First-principles data

| Formula | Space group | System | Functional | Strain energy [meV atom⁻¹] | Mean biaxial stress (tension positive) [GPa] |
|---|---|---|---|---|---|
| ZrHf2C3 | Cmcm, orthorhombic | -0.8% biaxial strain in the (001) plane | PET-OMat-S (machine-learned potential) | 2.823 | -4.474 |